r²SCAN predicts that PdPtGe(10-10) in P63mc (10.6 Å thick layer) has a mean distance to the nearest neighbour of 2.459 Å, a distance between the film's outermost nuclei of 9.480 Å and a shortest distance between two atoms of 2.348 Å. HSE predicts that KCaBiI6(11-20) in P312 (3.9 Å thick layer) has a calculated band gap of 2.9 eV. r2SCAN+rVV10 predicts that Mo2AsS2(010) in P21/m (6.3 Å thick layer) has a density of states within about 0.2 eV of the Fermi level of 0.483 states/eV per atom. HSE gives Hf replacing Zr (Hf_Zr) in Zr2Ir2NiCuAl2 in P-4m2 (25% Hf-doped) a density of states within about 0.4 eV of the Fermi level of 0.500 states/eV per atom. MEAM (force field) predicts that Mn2Fe5Co in I4mm has an elastic constant C44 of 112.4 GPa, a Poisson's ratio (Hill average) of 0.315, a longitudinal speed of sound in a polycrystal of 5.791 km/s, a transverse speed of sound in a polycrystal of 3.008 km/s and an elastic Debye temperature of 441.5 K. HSE gives Pd5AuIn6 in P2/m a density of states within about 0.4 eV of the Fermi level of 0.263 states/eV per atom. BLYP gives the (11-20) surface of FeCo2Ni in R3m (3.7 Å film) (remark: doubtful: it includes the strain energy of another functional's geometry) a surface energy of 2.1 J/m2. PBEsol+DMFT gives Nb2Co3Zn2 in R-3m a largest lasting moment of a d shell in the paramagnet of 0.616 μB, a largest instantaneous moment of a d shell of 1.749 μB and a mass enhancement of the quasiparticles of 1.759.